Simulation summary

* Cs4PtSn9 (No. 186): r2SCAN+rVV10 volume 48.5 Å³ per atom
* SrCa2F6 (No. 164): r2SCAN+rVV10 density 3.67 g/cm³, cohesive energy 5.57 eV/atom
* Ca5Ir2ICl (No. 140), face: (0 0 1): r2SCAN share of the equilibrium shape on {001} 47 %
* Tl2GeO3 (No. 62): r2SCAN magnetic moment 0.00 μB per atom